Formula; Symmetry; System; Functional; Remark; Result
Pd2AuIn2; P3m1, no. 156; -; PET-OMat-S (machine-learned potential); -; lowest optical phonon frequency at Γ (imaginary shown as negative) 61.86 cm^-1
CdHgSTe; P3m1, no. 156; -1.5% (0001) biaxial strain, out-of-plane dimension fixed; vdW-DF-C09; without LO-TO splitting; top zone-centre optical mode 274 cm^-1